Task: estimate the rev-vdW-DF2 result for Hacac* on Rh(100) (Hacac: acetylacetone (enol)) (remark: this method missed its lab check).
Answer: E_ad (negative = bound) -2.13 eV and formation energy relative to CH4(g), H2O(g) and H2(g) 3.17 eV

Q: What does r²SCAN+rVV10//rev-vdW-DF2 give for Ir(CH2CHCH2)(CO)3* on NH-precovered Ir(211), 7.7 NH nm⁻² (surface cell area 1.82 nm²) (remark: the same calculation in rev-vdW-DF2 missed its lab check on clean surfaces; an adsorbed state may be short-lived; it may split as it lands)?
A: The E_ad (negative = bound) is -3.80 eV and the adsorption energy penalty vs. the clean surface (positive = weaker binding) is 0.92 eV.